At the HSE06 on r2SCAN+rVV10 geometries level, a free-standing (-101) film of 6 cation layers cut from monoclinic (P21/c) HfO2 (bare) (remark: not checked against measurements) shows a surface energy (mean of both faces) of 1.44 J/m^2, an energy measured from that of the bulk P21/c monoclinic structure of 520.8 meV per cation and an absolute difference in E_vac between the top and bottom surfaces of 0.00 eV. At the optB88-vdW//rev-vdW-DF2 level, a (101) slab of HfSi (hafnium monosilicide) (Pnma) (outer planes as cut: Si/Si/HfSi/Hf at depths of 0.0/0.8/1.2/2.3 Å, axes: 6.9 × 3.8 × 5.2 Å) (remark: not checked against measurements) shows a surface energy (at mid-range chemical potentials) of 2.01 J/m^2.